First-principles data

At the r2SCAN level, a (010)-oriented surface of Cu$_{2}$Ca$_{3}$O$_{5}$ [Immm] (5.7 Å thick layer) shows a valence band maximum below the vacuum level of 3.9 eV.
At the vdW-DF2 level, the (001) surface of NaAsS2 [C2/c] (11.0 Å film) shows a valence band maximum below the vacuum level of 5.5 eV.
According to r2SCAN, a (001)-oriented surface of SnGe$_{2}$ [Imma] (H-terminated 9.0 Å slab) has a valence band maximum below the vacuum level of 4.4 eV.
According to r2SCAN+rVV10, a (100)-oriented surface of ordered Cd$_{0.5}$Zn$_{0.5}$O [Pna2$_{1}$] (8.8 Å thick layer) has a valence band maximum below the vacuum level of 5.7 eV.
According to HSE06, a (100)-oriented surface of MgBaAsH [P4/nmm] (11.0 Å thick layer) has a valence band maximum below the vacuum level of 4.1 eV.
At the r2SCAN level, a (010)-oriented surface of ordered Ga$_{0.5}$Al$_{0.5}$As$_{0.5}$Sb$_{0.5}$ [Pmm2] (14.6 Å thick layer) shows a valence band maximum below the vacuum level of 4.9 eV.
According to r2SCAN+rVV10, a (110)-oriented surface of Co$_{2}$NbScSb$_{2}$ [Pmn2$_{1}$] (11.3 Å thick layer) has a valence band maximum below the vacuum level of 4.0 eV.
According to r2SCAN, the (100) surface of Ag2GeTe3 [Imm2] (8.9 Å film) has a valence band maximum below the vacuum level of 5.1 eV.
At the HSE06 level, a (110)-oriented surface of NaBH$_{3}$ [P-1] (11.2 Å thick layer) shows a valence band maximum below the vacuum level of 5.8 eV.
At the r2SCAN level, a (010)-oriented surface of CdAg$_{2}$GeSe$_{3}$Te [Cm] (8.4 Å thick layer) shows a valence band maximum below the vacuum level of 5.8 eV.
According to HSE06, the (010) surface of Cu2HfS3 [P21/m] (3.6 Å film) has a valence band maximum below the vacuum level of 6.1 eV.
At the r2SCAN+rVV10 level, a (110)-oriented surface of half-Heusler RuVSb [F-43m] (8.4 Å thick layer) shows a valence band maximum below the vacuum level of 4.4 eV.
At the HSE12s level, a (11-20)-oriented surface of PbRaTeO$_{6}$ [P312] (11.0 Å thick layer) shows a valence band maximum below the vacuum level of 8.3 eV.
At the PBEsol level, a (010)-oriented surface of ZnCdMgSe$_{3}$ [Imm2] (8.3 Å thick layer) shows a valence band maximum below the vacuum level of 5.9 eV.
At the r2SCAN+D3(BJ)-ATM level, S-site As (AsS) (site 1 of 3) in a sheet of ordered HfPtS$_{1.5}$Se$_{2.5}$ (1-in-9 replacement) shows a valence band maximum below the vacuum level of 5.9 eV.
According to optB88-vdW, a sheet of AlCl3 [R-3] (1 layer) has a valence band maximum below the vacuum level of 8.2 eV.
At the HSE12s level, a (110)-oriented surface of wolframite-type NbScO$_{4}$ (3.7 Å thick layer) shows a valence band maximum below the vacuum level of 8.3 eV.
According to HSEsol, a (010)-oriented surface of ordered In$_{0.25}$Al$_{0.75}$As$_{0.25}$Sb$_{0.75}$ [Cm] (8.7 Å thick layer) has a valence band maximum below the vacuum level of 5.4 eV.
According to LDA, a (001)-oriented surface of AuCsTeSe$_{2}$ [C2/c] (14.5 Å thick layer) has a valence band maximum below the vacuum level of 4.9 eV.
At the r2SCAN+D3(BJ) level, a 2D slab of Ga$_{3}$In$_{3}$S$_{2}$Te$_{4}$ [Cm] (3-layer stack) shows a valence band maximum below the vacuum level of 5.4 eV.
According to HSE06, a (100)-oriented surface of BiCuS$_{2}$ [Fdd2] (7.6 Å thick layer) has a valence band maximum below the vacuum level of 5.0 eV.
At the HSE06 level, a (010)-oriented surface of YSr$_{2}$SbO$_{6}$ [P2$_{1}$/c] (8.8 Å thick layer) shows a valence band maximum below the vacuum level of 6.6 eV.
At the HLE17 level, a 2D slab of CoCl$_{3}$ [C2/m] (2-layer stack) shows a valence band maximum below the vacuum level of 9.0 eV.
At the optB86b-vdW level, a (110)-oriented surface of TiBaS$_{4}$ [C2/c] (12.7 Å thick layer) shows a valence band maximum below the vacuum level of 4.9 eV.
According to PBEsol, a (010)-oriented surface of Cd$_{2}$PbSe$_{3}$ [C2/c] (6.2 Å thick layer) has a valence band maximum below the vacuum level of 4.5 eV.
According to PBEsol, a (001)-oriented surface of monoclinic NaSbS$_{2}$ [C2/c] (14.2 Å thick layer) has a valence band maximum below the vacuum level of 4.6 eV.
According to HSE06+SOC, a neutral Si-on-Bi antisite (SiBi) in a sheet of SiBiTe$_{3}$ (calculated in a cell of 30 atoms) has a valence band maximum below the vacuum level of 5.1 eV.
According to N12, a (100)-oriented surface of Fr$_{4}$OCl$_{2}$ [I4/mmm] (11.6 Å thick layer) has a valence band maximum below the vacuum level of 1.9 eV.
At the rVV10 level, a 2D slab of 4H-AgI [P6$_{3}$mc] (3-layer stack) shows a valence band maximum below the vacuum level of 5.8 eV.
According to r2SCAN, a (010)-oriented surface of ordered ZnSn$_{0.5}$Si$_{0.5}$N$_{2}$ [Pmn2$_{1}$] (11.2 Å thick layer) has a valence band maximum below the vacuum level of 5.4 eV.
At the r2SCAN level, a (010)-oriented surface of ordered Mg$_{0.5}$Zn$_{0.5}$Se$_{0.75}$Te$_{0.25}$ [Cm] (8.3 Å thick layer) shows a valence band maximum below the vacuum level of 6.1 eV.
At the r2SCAN level, a (010)-oriented surface of CdSr$_{2}$TeO$_{6}$ [C2/m] (5.7 Å thick layer) shows a valence band maximum below the vacuum level of 6.0 eV.